[rev-vdW-DF2] Ni(CH3NC(CH3)NCH2) adsorbed on Al-terminated Ni2Al3(10-11): minimum bond length from adsorbed-species nickel to surface aluminum = 2.33 Å, minimum bond length from adsorbed-species carbon to surface aluminum = 2.08 Å, minimum bond length from adsorbed-species nitrogen to surface aluminum = 1.97 Å, maximum C-N bond length within the adsorbate = 1.47 Å, carbon–carbon bond length in the adsorbate = 1.51 Å, Ni-N bond length of the adsorbed species = 2.14 Å